Simulation summary

formula, case, functional, remark, result
"MgCp2 adsorbed on fluorinated α-Al2O3(0001), with 15.3 bridging F per nm²", "coverage 0.73 per nm², intact", r²SCAN+rVV10, -, net Bader charge on the adsorbate 0.02 e; vacuum level shift on adsorption 0.01 eV
COH adsorbed on the Cu (111) facet, -, rev-vdW-DF2, -, net Bader charge on the adsorbate -0.34 e; work function change on adsorption (one adsorbate per 0.9 nm²) -0.44 eV; highest harmonic wavenumber of the adsorbate 3527 cm-1
H adatom on Mo(110) already carrying 1.7 (CH3)3CN species/nm², A = 1.75 nm², rev-vdW-DF2, -, net Bader charge on the adsorbate -0.47 e; work function change on adsorption 0.00 eV; highest harmonic wavenumber of the adsorbate 1095 cm-1
"bis(N,N'-diisopropylacetamidinato)manganese adsorbed on α-cristobalite SiO2(101) with 4.9 single silanols per nm²", "non-dissociative adsorption, θ = 0.61 nm⁻²", r²SCAN+rVV10, "at best metastable, as a reacted form is lower in r2SCAN+rVV10", net Bader charge on the adsorbate 0.11 e; vacuum level shift on adsorption -0.59 eV; magnitude of the adsorbate's Hirshfeld spin moment 4.93 μB